We ran HISS on near-interfacial V_In defect containing 2 added H atoms, a-HfO2 on a-In3GaZn2O8 (3.2 Å into the amorphous In3GaZn2O8 from interface 1) (remark: one site in one model; a metastable level in HSE06; the same calculation in HSE06 missed its lab check) and found that its transition level above valence band of amorphous In3GaZn2O8 (0/-1) is 1.02 eV.